{"compound": "tetragonal Al2AsSb (100) surface", "space_group": "P-4m2", "system": "14.8 Å slab", "method": "revTPSS", "remark": "doubtful: it includes the strain energy of another functional's geometry", "surface energy [J/m^2]": 0.62}